compound, case, functional, remark, piezoelectric constant e33 [C/m²]
Ca-doped polar orthorhombic HfO2 (Pca2₁) with Ca on 3.12% of cation sites and charge-compensating vacancies on 1.56% of O sites, "one Hf31CaO63 quasi-random supercell as a single-domain (111) film, equibiaxial strain of +3%, Voigt axes set with 1 on the long axis and 3 on the polarization vector counted from the fluorite structure", DFT-PBEsol, not checked against measurements; functionals disagree widely, -1.39